Relaxed structures from a DFT study of F at the coincidence interface of Cu(111) with Ti(0001)

They can include metastable forms and reference structures, such as a clean host or a free molecule. Learned potentials proposed many of the starting structures, and made any amorphous part.

A periodic cell (Cu84FTi36), relaxed in r2SCAN with the first 21 atoms held:
121
Lattice="7.5846 4.379 0 -7.5846 4.379 0 0 0 23.9018" pbc="T T T"
Ti -0.795 1.485 19.975
Ti -3.324 2.944 19.976
Ti 1.733 2.944 19.976
Ti -5.852 4.404 19.991
Ti -0.795 4.404 19.991
Ti 4.261 4.404 19.991
Ti -3.324 5.864 19.975
Ti 1.733 5.864 19.975
Ti -0.795 7.323 19.976
Cu -2.06 2.221 22.222
Cu 0.474 2.211 22.222
Cu 2.997 2.221 22.222
Cu -3.33 4.401 22.222
Cu 1.727 4.401 22.222
Cu 6.783 4.401 22.222
Cu -2.054 6.59 22.222
Cu 0.469 6.6 22.222
Cu 3.002 6.59 22.222
Cu -5.852 4.404 22.43
Cu -0.795 4.404 22.43
Cu 4.261 4.404 22.43
Cu -0.793 1.486 0.438
Cu -3.322 5.865 0.44
Cu 1.735 5.865 0.439
Cu 1.736 1.505 0.481
Cu -4.569 3.665 0.48
Cu -2.075 3.667 0.482
Cu 0.488 3.665 0.48
Cu 2.982 3.666 0.481
Cu 5.544 3.665 0.481
Cu -0.793 5.884 0.48
Cu 4.263 5.884 0.48
Cu 0.454 8.045 0.481
Cu 0.469 0.758 2.522
Cu -3.321 2.946 2.543
Cu -0.792 2.943 2.522
Cu 1.736 2.946 2.544
Cu 4.264 2.944 2.525
Cu -4.583 5.136 2.525
Cu -2.058 5.137 2.525
Cu 0.473 5.136 2.524
Cu 2.998 5.137 2.525
Cu 5.53 5.137 2.523
Cu -0.793 7.324 2.543
Cu 1.736 7.322 2.524
Cu -2.053 2.217 4.588
Cu 0.472 2.217 4.586
Cu 3.004 2.216 4.591
Cu -5.848 4.408 4.583
Cu -3.318 4.411 4.591
Cu -0.79 4.405 4.583
Cu 1.74 4.41 4.59
Cu 4.268 4.408 4.584
Cu 6.795 4.409 4.587
Cu -2.057 6.595 4.59
Cu 0.475 6.593 4.59
Cu 2.999 6.597 4.59
Cu -0.788 1.49 6.645
Cu 1.739 1.49 6.644
Cu -4.584 3.687 6.643
Cu -2.053 3.677 6.644
Cu 0.482 3.681 6.642
Cu 3.014 3.678 6.643
Cu 5.536 3.679 6.644
Cu -0.793 5.859 6.643
Cu 4.263 5.87 6.643
Cu 0.476 8.051 6.642
Cu -3.316 5.869 6.662
Cu 1.74 5.869 6.659
Cu 0.475 0.737 8.69
Cu -3.331 2.959 8.692
Cu -0.767 2.959 8.692
Cu 1.759 2.958 8.692
Cu 4.296 2.953 8.725
Cu -2.062 5.114 8.724
Cu 3.002 5.119 8.716
Cu -4.596 5.16 8.725
Cu 0.461 5.151 8.717
Cu 5.514 5.152 8.692
Cu -0.786 7.308 8.691
Cu 1.76 7.336 8.717
Cu 0.541 2.158 10.717
Cu -2.026 2.304 10.721
Cu 6.716 4.391 10.715
Cu 3.059 2.326 10.815
Cu -3.431 4.405 10.81
Cu 1.632 4.416 10.79
Cu -1.981 6.502 10.809
Cu 3.06 6.502 10.787
Cu 0.538 6.692 10.792
Cu -5.851 4.43 10.86
Cu -0.8 4.391 10.858
Cu 4.295 4.406 10.86
Ti 0.162 3.168 13.035
Ti 4.853 5.846 13.039
Ti 0.19 8.569 13.039
Ti -4.993 3.01 13.072
Ti 5.055 2.969 13.103
Ti 2.633 4.35 13.078
Ti -2.426 4.428 13.107
Ti -5.008 5.802 13.107
Ti -0.017 5.838 13.076
F -0.793 1.48 13.325
Ti 1.734 5.864 15.247
Ti -3.324 5.864 15.329
Ti -0.794 1.489 15.354
Ti 1.746 2.938 15.36
Ti -3.332 2.959 15.359
Ti -5.859 4.389 15.385
Ti -0.78 4.4 15.387
Ti 4.257 4.413 15.387
Ti -0.81 7.308 15.359
Ti 0.05 0.042 17.748
Ti -2.461 1.473 17.749
Ti -5.02 2.936 17.74
Ti 0.035 2.932 17.75
Ti 2.581 4.417 17.739
Ti 0.063 5.852 17.739
Ti 5.09 2.943 17.752
Ti -2.467 4.415 17.752
Ti -4.999 5.844 17.751

A periodic cell (Cu84FTi36), relaxed in r2SCAN with the first 21 atoms held:
121
Lattice="7.5846 4.379 0 -7.5846 4.379 0 0 0 23.9018" pbc="T T T"
Ti -0.795 1.485 19.975
Ti -3.324 2.944 19.976
Ti 1.733 2.944 19.976
Ti -5.852 4.404 19.991
Ti -0.795 4.404 19.991
Ti 4.261 4.404 19.991
Ti -3.324 5.864 19.975
Ti 1.733 5.864 19.975
Ti -0.795 7.323 19.976
Cu -2.06 2.221 22.222
Cu 0.474 2.211 22.222
Cu 2.997 2.221 22.222
Cu -3.33 4.401 22.222
Cu 1.727 4.401 22.222
Cu 6.783 4.401 22.222
Cu -2.054 6.59 22.222
Cu 0.469 6.6 22.222
Cu 3.002 6.59 22.222
Cu -5.852 4.404 22.43
Cu -0.795 4.404 22.43
Cu 4.261 4.404 22.43
Cu -0.793 1.487 0.44
Cu -3.322 5.866 0.44
Cu 1.735 5.866 0.44
Cu 1.735 1.506 0.478
Cu -4.569 3.666 0.48
Cu -2.074 3.667 0.481
Cu 0.488 3.666 0.479
Cu 2.982 3.667 0.48
Cu 5.544 3.666 0.48
Cu -0.793 5.885 0.48
Cu 4.264 5.885 0.48
Cu 0.454 8.046 0.481
Cu 0.47 0.759 2.523
Cu -3.321 2.947 2.543
Cu -0.792 2.946 2.523
Cu 1.736 2.947 2.541
Cu 4.264 2.944 2.523
Cu -4.584 5.137 2.523
Cu -2.059 5.138 2.524
Cu 0.473 5.137 2.523
Cu 2.999 5.137 2.523
Cu 5.531 5.138 2.525
Cu -0.792 7.326 2.546
Cu 1.736 7.323 2.524
Cu -2.051 2.219 4.588
Cu 0.471 2.219 4.586
Cu 3.003 2.216 4.587
Cu -5.848 4.406 4.585
Cu -3.32 4.411 4.587
Cu -0.791 4.41 4.585
Cu 1.739 4.411 4.586
Cu 4.269 4.407 4.584
Cu 6.797 4.411 4.591
Cu -2.058 6.598 4.591
Cu 0.475 6.594 4.592
Cu 3.001 6.595 4.588
Cu 1.734 1.487 6.639
Cu -4.58 3.677 6.642
Cu -2.055 3.682 6.642
Cu 0.477 3.686 6.638
Cu 3.01 3.677 6.638
Cu 5.542 3.687 6.649
Cu -0.798 5.872 6.65
Cu 4.271 5.87 6.642
Cu 0.478 8.049 6.649
Cu -0.787 1.494 6.654
Cu -3.319 5.87 6.653
Cu 1.741 5.869 6.654
Cu 0.469 0.729 8.697
Cu -3.314 2.951 8.707
Cu -0.775 2.969 8.694
Cu 1.743 2.951 8.682
Cu 4.302 2.96 8.698
Cu -4.601 5.142 8.694
Cu -2.064 5.122 8.721
Cu 3.015 5.122 8.693
Cu 0.453 5.164 8.699
Cu 5.524 5.16 8.722
Cu -0.785 7.33 8.731
Cu 1.764 7.329 8.724
Cu 0.508 2.145 10.716
Cu 3.062 2.284 10.723
Cu 1.664 4.43 10.719
Cu -1.999 2.33 10.791
Cu -3.432 4.405 10.787
Cu 6.688 4.419 10.813
Cu -1.992 6.502 10.81
Cu 3.078 6.502 10.786
Cu 0.539 6.696 10.818
Cu -5.863 4.425 10.856
Cu -0.762 4.42 10.857
Cu 4.27 4.384 10.856
Ti -0.203 2.955 13.035
Ti 2.726 4.604 13.038
Ti -4.899 5.64 13.037
Ti -5.067 2.964 13.07
Ti 5.11 3.001 13.102
Ti -7.482 4.363 13.109
Ti -2.43 4.439 13.075
Ti -0.005 5.83 13.107
Ti 5.118 5.795 13.075
F 1.732 2.944 13.332
Ti -3.326 2.939 15.252
Ti -0.797 7.319 15.334
Ti -0.802 1.468 15.357
Ti 1.724 2.943 15.36
Ti -5.833 4.402 15.384
Ti -0.802 4.386 15.386
Ti 4.256 4.41 15.386
Ti -3.306 5.869 15.355
Ti 1.722 5.878 15.354
Ti -2.492 1.488 17.739
Ti 2.563 1.493 17.749
Ti -4.994 2.952 17.74
Ti -2.476 4.388 17.738
Ti 2.578 4.383 17.749
Ti 0.066 2.95 17.751
Ti 5.115 2.958 17.752
Ti -7.523 4.387 17.751
Ti 0.034 5.857 17.751

A periodic cell (Cu84FTi36), relaxed in r2SCAN with the first 21 atoms held:
121
Lattice="7.5846 4.379 0 -7.5846 4.379 0 0 0 23.9018" pbc="T T T"
Ti -0.795 1.485 19.975
Ti -3.324 2.944 19.976
Ti 1.733 2.944 19.976
Ti -5.852 4.404 19.991
Ti -0.795 4.404 19.991
Ti 4.261 4.404 19.991
Ti -3.324 5.864 19.975
Ti 1.733 5.864 19.975
Ti -0.795 7.323 19.976
Cu -2.06 2.221 22.222
Cu 0.474 2.211 22.222
Cu 2.997 2.221 22.222
Cu -3.33 4.401 22.222
Cu 1.727 4.401 22.222
Cu 6.783 4.401 22.222
Cu -2.054 6.59 22.222
Cu 0.469 6.6 22.222
Cu 3.002 6.59 22.222
Cu -5.852 4.404 22.43
Cu -0.795 4.404 22.43
Cu 4.261 4.404 22.43
Cu -0.777 1.533 0.437
Cu -3.305 5.912 0.436
Cu 1.751 5.911 0.437
Cu 1.752 1.547 0.471
Cu -4.552 3.711 0.479
Cu -2.062 3.71 0.483
Cu 0.505 3.711 0.48
Cu 2.995 3.71 0.484
Cu 5.561 3.711 0.479
Cu -0.776 5.926 0.473
Cu 4.279 5.926 0.473
Cu 0.467 8.089 0.482
Cu 0.499 0.841 2.518
Cu -3.293 3.026 2.54
Cu -0.764 3.026 2.523
Cu 1.765 3.026 2.541
Cu 4.295 3.027 2.522
Cu -4.551 5.22 2.517
Cu -2.028 5.219 2.521
Cu 0.505 5.218 2.521
Cu 3.026 5.219 2.522
Cu 5.56 5.22 2.519
Cu -0.762 7.405 2.539
Cu 1.765 7.405 2.521
Cu -2.012 2.336 4.585
Cu 0.513 2.337 4.585
Cu 3.05 2.336 4.583
Cu -5.801 4.528 4.573
Cu -3.274 4.528 4.581
Cu -0.744 4.527 4.582
Cu 1.782 4.525 4.588
Cu 4.311 4.526 4.58
Cu 6.838 4.53 4.58
Cu -2.009 6.717 4.583
Cu 0.521 6.713 4.585
Cu 3.041 6.714 4.584
Cu -0.74 1.65 6.643
Cu 1.796 1.649 6.629
Cu -4.521 3.836 6.634
Cu -1.987 3.836 6.638
Cu 3.069 3.831 6.643
Cu 5.595 3.84 6.642
Cu -3.248 6.027 6.638
Cu -0.728 6.026 6.642
Cu 1.795 6.016 6.649
Cu 4.317 6.024 6.639
Cu 0.538 8.214 6.628
Cu 0.535 3.834 6.652
Cu 0.536 0.95 8.665
Cu -0.705 3.135 8.726
Cu 1.824 3.148 8.706
Cu 4.368 3.141 8.711
Cu -3.224 3.155 8.683
Cu -1.969 5.317 8.703
Cu 0.525 5.336 8.72
Cu 3.071 5.304 8.709
Cu -4.508 5.352 8.664
Cu 5.569 5.35 8.705
Cu -0.697 7.528 8.693
Cu 1.819 7.502 8.681
Cu -5.759 4.62 10.678
Cu 6.801 4.686 10.73
Cu 3.182 6.796 10.704
Cu 0.66 2.374 10.774
Cu 3.143 2.519 10.798
Cu -3.312 4.691 10.761
Cu 1.732 4.685 10.796
Cu -1.853 6.756 10.757
Cu 0.606 6.889 10.847
Cu -1.937 2.51 10.852
Cu -0.723 4.582 10.865
Cu 4.332 4.61 10.867
Ti 2.598 1.639 13.067
Ti -0.052 2.905 13.103
Ti -2.493 4.298 13.099
Ti 2.556 4.275 13.102
Ti -0.026 5.734 13.113
Ti 5.079 5.769 13.093
Ti 2.553 6.926 13.057
Ti -2.543 7.256 13.077
Ti -0.162 8.633 13.053
F -5.819 4.293 13.327
Ti 4.216 4.328 15.309
Ti -0.818 1.402 15.351
Ti -3.353 2.851 15.362
Ti 1.669 2.887 15.389
Ti -5.838 4.333 15.377
Ti -0.855 4.324 15.37
Ti -3.349 5.818 15.356
Ti 1.681 5.769 15.394
Ti -0.836 7.258 15.358
Ti 5.085 2.938 17.744
Ti -7.499 4.373 17.745
Ti 2.595 4.372 17.746
Ti -5.039 5.805 17.747
Ti 5.087 5.809 17.742
Ti -5.035 2.938 17.752
Ti 0.014 2.94 17.756
Ti -2.48 4.376 17.752
Ti 0.015 5.804 17.753

A periodic cell (Cu84FTi36), relaxed in r2SCAN with the first 21 atoms held:
121
Lattice="7.5846 4.379 0 -7.5846 4.379 0 0 0 23.9018" pbc="T T T"
Ti -0.795 1.485 19.975
Ti -3.324 2.944 19.976
Ti 1.733 2.944 19.976
Ti -5.852 4.404 19.991
Ti -0.795 4.404 19.991
Ti 4.261 4.404 19.991
Ti -3.324 5.864 19.975
Ti 1.733 5.864 19.975
Ti -0.795 7.323 19.976
Cu -2.06 2.221 22.222
Cu 0.474 2.211 22.222
Cu 2.997 2.221 22.222
Cu -3.33 4.401 22.222
Cu 1.727 4.401 22.222
Cu 6.783 4.401 22.222
Cu -2.054 6.59 22.222
Cu 0.469 6.6 22.222
Cu 3.002 6.59 22.222
Cu -5.852 4.404 22.43
Cu -0.795 4.404 22.43
Cu 4.261 4.404 22.43
Cu -0.794 1.473 0.434
Cu -3.322 5.854 0.433
Cu 1.735 5.852 0.431
Cu 1.736 1.494 0.475
Cu -4.568 3.654 0.474
Cu -2.074 3.654 0.474
Cu 0.487 3.652 0.474
Cu 2.981 3.654 0.475
Cu 5.542 3.653 0.473
Cu -0.793 5.873 0.474
Cu 4.263 5.875 0.476
Cu 0.453 8.033 0.471
Cu 0.469 0.733 2.51
Cu -3.319 2.926 2.535
Cu -0.795 2.918 2.515
Cu 1.734 2.921 2.533
Cu 4.261 2.922 2.515
Cu -4.581 5.116 2.516
Cu -2.059 5.116 2.513
Cu 0.473 5.113 2.509
Cu 2.996 5.115 2.512
Cu 5.526 5.115 2.516
Cu -0.794 7.304 2.528
Cu 1.736 7.3 2.507
Cu -2.056 2.183 4.586
Cu 0.469 2.173 4.57
Cu 3.002 2.185 4.584
Cu -5.845 4.373 4.563
Cu -3.313 4.381 4.58
Cu -0.791 4.372 4.564
Cu 1.737 4.373 4.568
Cu 4.257 4.377 4.575
Cu 6.79 4.378 4.57
Cu -2.058 6.567 4.568
Cu 0.475 6.562 4.563
Cu 3 6.565 4.566
Cu -0.796 1.439 6.646
Cu 1.737 1.434 6.629
Cu -4.57 3.641 6.616
Cu -2.045 3.636 6.641
Cu 0.477 3.609 6.601
Cu 2.994 3.635 6.646
Cu 5.519 3.649 6.617
Cu -3.304 5.836 6.638
Cu -0.794 5.825 6.609
Cu 1.742 5.826 6.613
Cu 4.251 5.831 6.638
Cu 0.475 8.013 6.61
Cu 0.47 5.016 8.588
Cu -0.831 7.304 8.633
Cu 1.78 7.293 8.649
Cu 0.456 0.685 8.696
Cu -3.309 2.908 8.697
Cu -0.767 2.889 8.71
Cu 1.737 2.864 8.703
Cu 4.279 2.919 8.708
Cu -4.552 5.111 8.66
Cu -2.039 5.076 8.717
Cu 2.98 5.072 8.72
Cu 5.487 5.115 8.697
Cu 0.441 6.434 10.43
Cu -5.774 4.433 10.678
Cu 0.517 2.055 10.838
Cu -1.99 2.264 10.77
Cu 3.065 2.25 10.777
Cu -3.403 4.344 10.804
Cu 1.64 4.308 10.787
Cu 6.655 4.373 10.754
Cu -2.022 6.463 10.811
Cu 3.1 6.453 10.789
Cu -0.795 4.343 10.889
Cu 4.255 4.351 10.883
F 0.901 7.366 12.241
Ti -2.504 1.485 13.081
Ti 2.566 1.503 13.097
Ti 0.037 3.012 13.118
Ti 5.062 2.999 13.115
Ti -2.431 4.433 13.111
Ti 2.627 4.403 13.105
Ti 0.004 5.825 13.132
Ti 0.032 0.121 13.212
Ti -4.942 2.998 13.22
Ti 1.739 2.951 15.339
Ti -3.341 5.876 15.334
Ti -0.826 1.545 15.371
Ti -3.275 2.963 15.375
Ti -5.845 4.449 15.388
Ti -0.795 4.432 15.395
Ti 4.275 4.453 15.363
Ti 1.719 5.862 15.36
Ti -0.802 7.323 15.365
Ti -2.487 1.478 17.76
Ti -5.013 2.963 17.758
Ti 0.047 2.967 17.754
Ti 5.098 2.962 17.75
Ti -7.522 4.412 17.76
Ti -2.462 4.415 17.755
Ti 2.594 4.409 17.751
Ti -5.014 5.856 17.757
Ti 0.046 5.862 17.763

A periodic cell (Cu83FTi36), relaxed in r2SCAN with the first 21 atoms held:
120
Lattice="7.5846 4.379 0 -7.5846 4.379 0 0 0 23.9018" pbc="T T T"
Ti -0.795 1.485 19.975
Ti -3.324 2.944 19.976
Ti 1.733 2.944 19.976
Ti -5.852 4.404 19.991
Ti -0.795 4.404 19.991
Ti 4.261 4.404 19.991
Ti -3.324 5.864 19.975
Ti 1.733 5.864 19.975
Ti -0.795 7.323 19.976
Cu -2.06 2.221 22.222
Cu 0.474 2.211 22.222
Cu 2.997 2.221 22.222
Cu -3.33 4.401 22.222
Cu 1.727 4.401 22.222
Cu 6.783 4.401 22.222
Cu -2.054 6.59 22.222
Cu 0.469 6.6 22.222
Cu 3.002 6.59 22.222
Cu -5.852 4.404 22.43
Cu -0.795 4.404 22.43
Cu 4.261 4.404 22.43
Cu -0.792 1.485 0.443
Cu -3.323 5.865 0.443
Cu 1.736 5.866 0.443
Cu 1.736 1.505 0.485
Cu -4.568 3.666 0.485
Cu -2.074 3.666 0.485
Cu 0.488 3.666 0.484
Cu 2.982 3.666 0.485
Cu 5.544 3.665 0.484
Cu -0.793 5.884 0.484
Cu 4.264 5.885 0.483
Cu 0.455 8.045 0.486
Cu 0.471 0.757 2.535
Cu -0.79 2.942 2.531
Cu 4.263 2.943 2.53
Cu -4.584 5.136 2.535
Cu -2.059 5.136 2.531
Cu 0.475 5.138 2.531
Cu 2.999 5.138 2.53
Cu 5.531 5.135 2.53
Cu 1.737 7.323 2.535
Cu -3.32 2.946 2.551
Cu 1.736 2.946 2.551
Cu -0.792 7.324 2.551
Cu -2.05 2.214 4.597
Cu 0.475 2.217 4.602
Cu 3.003 2.215 4.603
Cu -5.846 4.406 4.605
Cu -3.319 4.407 4.603
Cu -0.79 4.406 4.591
Cu 1.74 4.412 4.597
Cu 4.267 4.407 4.592
Cu 6.797 4.407 4.602
Cu -2.059 6.595 4.597
Cu 0.475 6.596 4.603
Cu 3.001 6.597 4.602
Cu -0.784 1.487 6.665
Cu 1.736 1.486 6.671
Cu -4.578 3.682 6.671
Cu -2.048 3.67 6.654
Cu 0.483 3.685 6.654
Cu 3.007 3.676 6.656
Cu 5.534 3.68 6.655
Cu -3.319 5.866 6.666
Cu -0.796 5.869 6.653
Cu 1.742 5.872 6.666
Cu 4.267 5.867 6.656
Cu 0.48 8.054 6.671
Cu 0.475 0.728 8.744
Cu -3.321 2.949 8.724
Cu 1.747 2.942 8.723
Cu -0.76 2.957 8.711
Cu 4.296 2.953 8.718
Cu -2.055 5.112 8.711
Cu 2.997 5.115 8.717
Cu -4.603 5.156 8.747
Cu 0.458 5.156 8.711
Cu 5.517 5.158 8.718
Cu -0.782 7.334 8.723
Cu 1.77 7.341 8.747
Cu 0.528 2.143 10.76
Cu -1.988 2.318 10.79
Cu 3.075 2.35 10.803
Cu -3.4 4.411 10.763
Cu 1.629 4.411 10.785
Cu 6.654 4.401 10.798
Cu -1.989 6.499 10.785
Cu 3.091 6.477 10.799
Cu 0.524 6.675 10.764
Cu -0.784 4.407 10.882
Cu 4.272 4.409 10.853
F -5.848 4.407 11.956
Ti -2.501 1.45 13.062
Ti -5.016 2.959 13.119
Ti 0.023 3.004 13.093
Ti 5.087 2.98 13.059
Ti -7.518 4.402 13.125
Ti -2.411 4.397 13.098
Ti 2.62 4.4 13.063
Ti -5.012 5.85 13.123
Ti 0.012 5.811 13.096
Ti -0.804 1.494 15.313
Ti -3.319 2.937 15.317
Ti 1.733 2.952 15.317
Ti 4.263 4.402 15.328
Ti -3.312 5.871 15.313
Ti 1.734 5.856 15.312
Ti -0.806 7.32 15.317
Ti -5.85 4.403 15.398
Ti -0.792 4.403 15.38
Ti -2.483 1.476 17.74
Ti 0.047 2.949 17.747
Ti 5.102 2.95 17.741
Ti -2.471 4.401 17.746
Ti 2.587 4.403 17.74
Ti 0.047 5.856 17.746
Ti -5.01 2.948 17.755
Ti -7.529 4.404 17.754
Ti -5.008 5.857 17.755

A periodic cell (Cu83FTi36), relaxed in r2SCAN with the first 21 atoms held:
120
Lattice="7.5846 4.379 0 -7.5846 4.379 0 0 0 23.9018" pbc="T T T"
Ti -0.795 1.485 19.975
Ti -3.324 2.944 19.976
Ti 1.733 2.944 19.976
Ti -5.852 4.404 19.991
Ti -0.795 4.404 19.991
Ti 4.261 4.404 19.991
Ti -3.324 5.864 19.975
Ti 1.733 5.864 19.975
Ti -0.795 7.323 19.976
Cu -2.06 2.221 22.222
Cu 0.474 2.211 22.222
Cu 2.997 2.221 22.222
Cu -3.33 4.401 22.222
Cu 1.727 4.401 22.222
Cu 6.783 4.401 22.222
Cu -2.054 6.59 22.222
Cu 0.469 6.6 22.222
Cu 3.002 6.59 22.222
Cu -5.852 4.404 22.43
Cu -0.795 4.404 22.43
Cu 4.261 4.404 22.43
Cu -0.823 1.54 0.448
Cu -3.352 5.919 0.447
Cu 1.705 5.92 0.446
Cu 1.706 1.553 0.482
Cu -4.594 3.716 0.495
Cu -2.102 3.719 0.488
Cu 0.462 3.716 0.496
Cu 2.952 3.719 0.488
Cu 5.518 3.716 0.495
Cu -0.822 5.933 0.48
Cu 4.234 5.932 0.481
Cu 0.424 8.099 0.488
Cu 0.416 0.853 2.54
Cu -0.843 3.038 2.544
Cu 4.209 3.038 2.54
Cu -4.637 5.231 2.538
Cu -2.111 5.231 2.533
Cu 0.421 5.233 2.535
Cu 2.943 5.232 2.535
Cu 5.477 5.23 2.537
Cu 1.683 7.42 2.54
Cu -3.37 3.038 2.555
Cu 1.683 3.038 2.561
Cu -0.844 7.418 2.557
Cu -2.126 2.349 4.612
Cu 0.395 2.353 4.623
Cu 2.923 2.351 4.616
Cu -5.923 4.548 4.611
Cu -3.395 4.546 4.6
Cu -0.863 4.546 4.602
Cu 1.658 4.548 4.608
Cu 4.188 4.543 4.6
Cu 6.714 4.547 4.612
Cu -2.135 6.732 4.605
Cu 0.399 6.734 4.607
Cu 2.926 6.734 4.605
Cu -2.152 3.858 6.644
Cu -0.889 1.663 6.697
Cu 1.637 1.668 6.7
Cu -4.677 3.865 6.671
Cu 0.378 3.865 6.683
Cu 2.904 3.86 6.655
Cu 5.425 3.859 6.673
Cu -3.421 6.043 6.677
Cu 4.168 6.042 6.672
Cu -0.888 6.054 6.667
Cu 1.64 6.058 6.674
Cu 0.376 8.236 6.662
Cu -3.423 3.181 8.71
Cu -0.928 3.184 8.705
Cu 1.644 3.19 8.729
Cu 4.132 3.174 8.727
Cu -2.175 5.332 8.71
Cu 2.876 5.336 8.722
Cu -0.902 7.571 8.725
Cu 1.618 7.571 8.734
Cu 0.351 0.942 8.75
Cu -4.716 5.373 8.79
Cu 0.348 5.38 8.751
Cu 5.403 5.366 8.778
F 0.325 2.494 10.688
Cu -2.167 6.803 10.673
Cu 2.904 6.818 10.683
Cu -2.246 2.567 10.86
Cu 2.932 2.566 10.92
Cu 6.546 4.635 10.928
Cu -3.522 4.699 10.891
Cu -0.964 4.739 10.861
Cu 4.119 4.676 10.905
Cu 1.571 4.779 10.869
Cu 0.346 6.946 10.882
Cu -5.969 4.641 10.953
Ti 0.188 2.73 12.568
Ti -4.968 2.891 13.083
Ti -2.336 4.242 13.125
Ti 2.651 4.306 13.148
Ti 0.135 5.675 13.113
Ti 5.166 5.766 13.137
Ti -2.438 7.279 13.065
Ti -4.897 5.698 13.176
Ti 0.157 8.617 13.182
Ti -0.71 1.462 15.273
Ti 1.723 2.853 15.275
Ti -0.677 4.229 15.287
Ti -3.22 5.811 15.339
Ti -0.786 7.204 15.339
Ti -3.325 2.87 15.353
Ti -5.77 4.288 15.404
Ti 4.347 4.284 15.36
Ti 1.804 5.84 15.353
Ti -2.46 1.442 17.746
Ti 0.07 2.913 17.71
Ti -7.51 4.371 17.742
Ti -2.435 4.373 17.742
Ti 2.608 4.368 17.741
Ti -4.988 5.827 17.746
Ti 0.057 5.812 17.744
Ti -4.992 2.922 17.769
Ti -2.465 7.304 17.77

A slab (Cu84FTi36, net moment 8.5 μB), relaxed in r2SCAN with the first 21 atoms held:
121
Lattice="7.5846 4.379 0 -7.5846 4.379 0 0 0 34.55" pbc="T T F"
Ti -0.796 1.485 13.37
Ti -3.325 2.944 13.371
Ti 1.732 2.944 13.371
Ti -5.853 4.404 13.387
Ti -0.796 4.404 13.387
Ti 4.26 4.404 13.387
Ti -3.324 5.863 13.37
Ti 1.732 5.863 13.37
Ti -0.796 7.323 13.371
Cu -2.06 2.221 15.617
Cu 0.474 2.211 15.617
Cu 2.997 2.221 15.617
Cu -3.33 4.401 15.617
Cu 1.726 4.401 15.617
Cu 6.783 4.401 15.617
Cu -2.054 6.59 15.617
Cu 0.468 6.6 15.617
Cu 3.002 6.59 15.617
Cu -5.853 4.404 15.825
Cu -0.796 4.404 15.825
Cu 4.26 4.404 15.825
F 0.888 1.484 5.232
Ti 0.039 0.023 6.447
Ti 2.578 1.488 6.449
Ti 0.043 2.948 6.445
Ti 5.1 2.947 6.505
Ti -2.49 4.399 6.508
Ti 0.053 5.868 6.508
Ti -2.51 1.489 6.559
Ti -4.995 2.916 6.558
Ti 2.583 4.429 6.558
Ti -0.773 1.486 8.68
Ti 1.718 2.925 8.681
Ti -3.322 2.952 8.736
Ti -5.863 4.419 8.676
Ti -0.791 4.393 8.683
Ti 4.264 4.394 8.728
Ti -3.336 5.865 8.688
Ti 1.723 5.864 8.736
Ti -0.793 7.335 8.688
Ti 0.038 2.96 11.131
Ti 5.095 2.958 11.15
Ti -7.518 4.403 11.131
Ti -5.02 5.846 11.131
Ti 0.035 5.847 11.15
Ti -2.486 1.467 11.153
Ti -5.021 2.964 11.153
Ti -2.461 4.404 11.15
Ti 2.592 4.397 11.153
Cu -0.792 1.486 17.744
Cu -3.32 5.865 17.744
Cu 1.736 5.865 17.744
Cu 1.736 1.505 17.785
Cu -4.569 3.666 17.784
Cu -2.073 3.666 17.786
Cu 0.488 3.666 17.785
Cu 2.983 3.666 17.786
Cu 5.544 3.666 17.784
Cu -0.792 5.885 17.785
Cu 4.264 5.885 17.785
Cu 0.455 8.045 17.786
Cu 0.47 0.758 19.836
Cu -0.792 2.943 19.836
Cu 4.265 2.943 19.836
Cu -4.582 5.137 19.836
Cu -2.058 5.137 19.836
Cu 0.474 5.137 19.836
Cu 2.998 5.137 19.836
Cu 5.53 5.137 19.836
Cu 1.736 7.322 19.836
Cu -3.32 2.947 19.854
Cu 1.736 2.946 19.854
Cu -0.792 7.325 19.854
Cu -2.056 2.215 21.907
Cu 0.47 2.216 21.907
Cu 3.001 2.215 21.907
Cu -5.849 4.405 21.903
Cu -3.321 4.407 21.907
Cu -0.793 4.405 21.903
Cu 1.736 4.407 21.907
Cu 4.264 4.405 21.903
Cu 6.792 4.407 21.907
Cu -2.058 6.594 21.907
Cu 0.473 6.594 21.907
Cu 2.998 6.594 21.907
Cu -0.789 1.488 23.973
Cu 1.739 1.488 23.971
Cu -4.582 3.678 23.971
Cu -2.054 3.677 23.971
Cu 0.474 3.678 23.971
Cu 3.003 3.677 23.971
Cu 5.53 3.678 23.971
Cu -3.318 5.867 23.973
Cu -0.79 5.867 23.971
Cu 1.739 5.867 23.973
Cu 4.267 5.866 23.971
Cu 0.474 8.056 23.971
Cu 0.477 0.76 26.031
Cu -3.315 2.949 26.031
Cu -0.787 2.949 26.031
Cu 1.741 2.949 26.031
Cu 4.27 2.949 26.031
Cu -4.579 5.139 26.031
Cu -2.051 5.139 26.031
Cu 0.477 5.139 26.031
Cu 3.006 5.139 26.031
Cu 5.534 5.139 26.031
Cu -0.787 7.328 26.031
Cu 1.741 7.328 26.031
Cu -2.051 2.219 28.073
Cu 0.477 2.219 28.073
Cu 3.005 2.219 28.073
Cu -5.843 4.409 28.073
Cu -3.315 4.409 28.073
Cu -0.787 4.409 28.073
Cu 1.741 4.409 28.073
Cu 4.269 4.409 28.073
Cu 6.798 4.409 28.073
Cu -2.051 6.598 28.073
Cu 0.477 6.598 28.073
Cu 3.005 6.598 28.073
